DFT results

Compound & Space group & Case & Method & Remark & Result \\
\hline
Ba₂FeTaO₆ & P4/mmm & N replacing O (next to 2 Ta), substitution level 1/24 & PBEsol & not the ground state & a-axis length 3.995 angstrom; cell parameter along the c axis 8.139 angstrom; average bond length at the dopant site (2 nearest neighbors) 1.952 angstrom; ΔV/V (per-atom volumes) -0.788 % \\
Cd2Zn3Te5 & Cm & Ga substituting for Cd (site 2 of 2), 1 in 6 & r2SCAN & - & a-axis length 14.81 angstrom; b lattice parameter 4.420 angstrom; cell parameter along the c axis 10.89 angstrom; average bond length at the dopant site (4 nearest neighbors) 2.803 angstrom; ΔV/V (per-atom volumes) 0.043 % \\
full-Heusler MnCo₂Sn & - & Ge replacing Co, substitution level 1/16 & r2SCAN & - & a-axis length 6.022 angstrom; average bond length at the dopant site (8 nearest neighbors) 2.730 angstrom; ΔV/V (per-atom volumes) 3.612 % \\
gamma-Nb4N3 & I4/mmm & W substituting for Nb (5-fold site), 1 in 20 & r2SCAN & - & a-axis length 4.383 angstrom; cell parameter along the c axis 8.631 angstrom; average bond length at the dopant site (5 nearest neighbors) 2.188 angstrom; ΔV/V (per-atom volumes) -0.391 % \\
Ti₂RhPdGa₂ & P6̄m2 & - & r2SCAN & - & a-axis length 4.408 angstrom; cell parameter along the c axis 5.264 angstrom \\
Cs₂NaAlF₆ & Fm3̄m & H replacing F, substitution level 1/24 & r2SCAN & - & a-axis length 8.600 angstrom; avg. dopant–NN distance 1.725 angstrom; ΔV/V (per-atom volumes) 0.077 % \\
Pt₅Ag₃ & Cm & - & r2SCAN & - & a-axis length 5.660 angstrom; b lattice parameter 16.12 angstrom; cell parameter along the c axis 2.782 angstrom \\
SrCaSn₂O₆ & Pmn2₁ & F replacing O (site 4 of 4), substitution level 1/24 & r2SCAN & - & a-axis length 8.013 angstrom; b lattice parameter 5.775 angstrom; cell parameter along the c axis 5.657 angstrom; average bond length at the dopant site (2 nearest neighbors) 2.215 angstrom; ΔV/V (per-atom volumes) 1.931 % \\
LiScTi₂O₆ & R3 & Bi replacing Ti (6-fold site), substitution level 1/8 & HSE06 & - & a-axis length 5.175 angstrom; cell parameter along the c axis 13.94 angstrom; average bond length at the dopant site (6 nearest neighbors) 2.185 angstrom; ΔV/V (per-atom volumes) 3.991 % \\
TiNbCo₄Al₂ & P4̄m2 & Zr replacing Ti, substitution level 1/4 & r2SCAN & - & a-axis length 3.557 angstrom; cell parameter along the c axis 8.087 angstrom; average bond length at the dopant site (12 nearest neighbors) 2.684 angstrom; ΔV/V (per-atom volumes) 1.577 % \\
Ba₂N₂F & C2/c & - & r2SCAN & - & a-axis length 13.86 angstrom; b lattice parameter 4.194 angstrom; cell parameter along the c axis 7.013 angstrom; crystal density 5.405 g/cm^3; mean NN distance 2.087 angstrom; cell angle beta (conventional cell) 104.2 ° \\
Ba₅Ga₅Si & P6̄m2 & Sn replacing Si, substitution level 1/4 & r2SCAN & - & a-axis length 5.938 angstrom; cell parameter along the c axis 10.89 angstrom; average bond length at the dopant site (5 nearest neighbors) 3.575 angstrom; ΔV/V (per-atom volumes) 1.001 % \\
Zr₂Cu₂GeSiP₂ & P4̄m2 & W replacing Zr, substitution level 1/8 & r2SCAN & - & a-axis length 3.579 angstrom; cell parameter along the c axis 9.499 angstrom; average bond length at the dopant site (12 nearest neighbors) 2.862 angstrom; ΔV/V (per-atom volumes) -1.484 % \\
Y₂CBr₂ & R3̄m & Si replacing C, substitution level 1/7 & r2SCAN+D3(BJ) & - & a-axis length 3.800 angstrom; cell parameter along the c axis 29.18 angstrom; average bond length at the dopant site (6 nearest neighbors) 2.747 angstrom; ΔV/V (per-atom volumes) 2.894 % \\
ZrTi₂GeO₈ & Cm & - & r2SCAN & - & a-axis length 10.64 angstrom; b lattice parameter 3.809 angstrom; cell parameter along the c axis 7.576 angstrom \\
HfZr₂Ti₅N₈ & R3m & - & r2SCAN & - & a-axis length 3.093 angstrom; cell parameter along the c axis 60.34 angstrom \\